Calculated properties

crystal; symmetry; case; method; remark; ¹⁴N isotropic hyperfine coupling constant [MHz]; ¹⁴N anisotropic hyperfine constant b (A∥ = a + 2b) [MHz]; e²Qq/h (¹⁴N) [MHz]; spin density integrated over the atom's Voronoi cell [electrons]
β-Si3N4; P63/m; Sb on N's site, charge -1, spin 1/2, on the N site with 3 Si at a mean 1.74 Å, about Cs symmetry, nucleus: N with 3 Si at 1.73 to 1.77 Å, 3.09 Å from the atom with the most spin; PBEsol on HSE06 geometries; this charge is never the stable one; 23.6; 1.66; -2.10; 0.054
wurtzite GaN; -; Ga vacancy neighboring an O-on-N substitution (VGa–ON), charge +1, spin 3/2, about Cs symmetry, nucleus: N with 3 Ga at 1.93 to 1.94 Å, with the most spin, mean of 3 alike; DD-PBE0 on HSE06 geometries; "a state with opposed spins is lower; the ground state is unsure"; 10.3; 12.9; 4.37; 0.861
wurtzite AlN; -; H in an interstitial position neighboring the N vacancy (Hᵢ–V(N)), charge -1, spin 1/2, about C1 symmetry, nucleus: N with 4 Al at 1.87 to 1.92 Å, 4.8 Å from the atom with the most spin; PBEsol on HSE06 geometries; -; 22.3; 1.82; -0.15; 0.048